Calculated properties

Formula	Symmetry	Functional	R2SCAN gap with the coupling [eV]
Cs4AgBr2Cl	P2/m	r2SCAN + spin-orbit coupling	2.39
C2H7BaO8P	No. 14	r2SCAN + spin-orbit coupling	5.59